PtRh<sub>2</sub>Ru in No. 139, (100) face, 3.8 Å thick film
functional: r²SCAN
calculated band gap: 0.0 eV

Hf<sub>6</sub>C<sub>3</sub>N<sub>2</sub>O in No. 12, (100) face, 13.7 Å thick film
functional: r²SCAN+rVV10
calculated band gap: 0.0 eV

In<sub>2</sub>Y<sub>2</sub>SeS<sub>5</sub> in No. 8
functional: HSE06+D3
calculated band gap: 1.6 eV

YCuP in P-6m2, (11-20) surface, 11.7 Å film
functional: HSE
calculated band gap: 0.0 eV

Ir<sub>3</sub>MoTi<sub>4</sub> in No. 139
functional: HSE
calculated band gap: 0.0 eV

Ca2LaNbO6 in C2/m
functional: revM11
calculated band gap: 10.4 eV

In<sub>4</sub>CdSb<sub>4</sub>S in No. 160, (11-20) face, 6.8 Å thick film
functional: GGA-PBEsol
calculated band gap: 0.4 eV

Mo<sub>4</sub>Sc<sub>3</sub> in No. 139, (101) face, 9.4 Å thick film
functional: HISS
calculated band gap: 0.0 eV